Calculated properties

Ti2NbAl3 (P-3m1), (11-20) surface, 9.0 Å film by DFT-LDA (remark: doubtful: it includes the strain energy of another functional's geometry) -> surface energy 1.84 J/m²
Al9PtMoW (#149), V_Al^{×} defect (site 3 of 4), 36-atom cell, from the pure elements by WC (remark: doubtful: it includes the strain energy of another functional's geometry) -> formation energy E_f 1.84 eV
reidite (ZrSiO4), Au_Zr defect, 25% Au by AM05 -> total magnetization of the cell 1 μB, largest on-site spin moment 0.376 μB
TiTa2Ba3O9 (#164) by DFT (PBEsol) -> formation enthalpy -3.11 eV atom⁻¹
(11-20)-oriented IrCuK2H6 surface (#164), 8.4 Å film by HSE06 hybrid DFT -> conduction band minimum below the vacuum level 1.91 eV
InNbO3 (R-3), sheet, 4 layers by DFT-LDA -> E_vac − E_VBM 4.33 eV
LaYAsSb (R3m), (11-20) surface, 8.6 Å film by r²SCAN+SOC -> E_vac − E_VBM 3.77 eV
(100)-oriented Ni3BaP2 surface (#12), 19.8 Å film by WC -> electron work function 2.77 eV
Zn2Ag2La (#139) by MACE-MPA-0 (machine-learned potential) -> Hill-averaged shear modulus G_H 13.34 GPa, isotropic Young's modulus in the Voigt–Reuss–Hill (VRH) scheme 37.21 GPa, elastic constant C11 67.77 GPa, elastic constant C12 47.64 GPa, elastic constant C13 57.78 GPa, elastic constant C33 71.50 GPa
Sn2CdPbSe4 (#2), Sb_Pb defect, 1 in 4 by r²SCAN+SOC (remark: doubtful: it includes the strain energy of another functional's geometry) -> energy of substitution 1.44 eV
(101)-oriented Sn4Fe surface (#124), 4.2 Å film by PBEsol+DMFT -> largest long-lived d-shell local moment in the paramagnetic state 1.310 μB, highest instantaneous on-site magnetic moment of the d electrons 2.062 μB, quasiparticle mass enhancement 2.462
(110)-oriented AlAuTi surface (#216), 8.5 Å film by r²SCAN+SOC (remark: doubtful: it includes the strain energy of another functional's geometry) -> surface energy 1.96 J/m²
ScZr2Fe (Pnma) by MACE-MPA-0 (machine-learned potential) -> formation enthalpy -0.10 eV atom⁻¹
InZr2N MAX phase, P_N defect, 25% P by r2SCAN meta-GGA -> a-axis lattice constant 3.369 Å, c-axis lattice parameter 14.99 Å, average of the 6 shortest interatomic distances from the doping site 2.503 Å, per-atom volume change ΔV/V_0 5.371 %
FePSe (#14) by DFT (PBEsol) -> calculated max. energy gap near E_F 0.264 eV
ordered Zr0.5Ti0.5Ni2Te3 (#6) by r²SCAN+D3(BJ) -> near-Fermi-level density of states (DOS, window half-width ≈ 0.4 eV) 0.761 states/eV per atom, formation energy referenced to the P21/m phases of TiNi2Te3 and ZrNi2Te3 3.177 meV atom⁻¹
(001)-oriented Cr2Ti2C3 surface (#12), 9.6 Å film by PBEsol+DMFT (remark: doubtful: the result may owe much to the strain of another method's geometry) -> largest long-lived d-shell local moment in the paramagnetic state 1.450 μB, highest instantaneous on-site magnetic moment of the d electrons 2.334 μB
β-MoGe2 (I4/mmm), Mn substituting for Ge, 25% Mn by HSEsol -> near-Fermi-level density of states (DOS, window half-width ≈ 0.4 eV) 0.403 states/eV per atom, DOS spin polarization near E_F 52.79 %, total magnetization of the cell 3.208 μB, largest on-site spin moment 4.075 μB
(11-20)-oriented CuNi2Ru surface (#160), 6.4 Å film by BLYP (remark: doubtful) -> electron work function 3.99 eV
InAlPAs (P-4m2) by r²SCAN+D3(BJ)-ATM+SOC -> calculated max. energy gap near E_F 1.662 eV, calculated HOMO-LUMO gap 1.662 eV
(11-20)-oriented AlAu6MgBa2 surface (#166), 10.3 Å film by HSE06 hybrid DFT -> near-Fermi-level density of states (DOS, window half-width ≈ 0.2 eV) 0.338 states/eV per atom
(11-20)-oriented RbHS surface (#160), 10.3 Å film by HSE06 hybrid DFT -> separation of the film's two opposite outermost atomic planes 8.922 Å, shortest interatomic distance d_min 1.344 Å
Al9CuAgTi (#99), Sn_Al defect (next to 8 Al, 2 Cu and 2 Ti), 1 in 36 by r2SCAN meta-GGA -> energy of substitution 0.93 eV
Mo2W3Nb3 (#71), Nb_W^{×} defect (next to 4 Mo, 2 Nb and 2 W), 32-atom cell, from the pure elements by PET-OMat-S (machine-learned potential) -> formation energy E_f 0.04 eV
La8As3Se5 (#166), V_Se^{×} defect (site 1 of 3), 32-atom cell by DFT-LDA -> near-Fermi-level density of states (DOS, window half-width ≈ 0.4 eV) 0.467 states/eV per atom
RuMnTiSi (#216) by PBEsol+DMFT -> largest long-lived d-shell local moment in the paramagnetic state 0.804 μB, highest instantaneous on-site magnetic moment of the d electrons 2.018 μB
(001)-oriented Pd2Ta surface (#139), 8.4 Å film by r²SCAN+SOC -> electron work function 5.06 eV
Cr23C6 (#225), Sc_Cr defect (12-fold site), 1 in 23 by r²SCAN+rVV10 -> near-Fermi-level density of states (DOS, window half-width ≈ 0.4 eV) 0.795 states/eV per atom
GaAl2P2Sb (I-4m2) by HLE16 -> direction-averaged optical dielectric constant 8.457, orientationally averaged refractive index in the long-wavelength limit 2.908
(100)-oriented Sr2Ba2P2O surface (#139), 7.2 Å film by DFT-LDA -> surface energy 0.94 J/m²
Zn3CuPt (#15) by HSE06 hybrid DFT -> calculated energy gap 0.00 eV
AgCuNi2Co2Al2 (#65) by r2SCAN meta-GGA -> magnetic moment per atom 0.26 μ_B/atom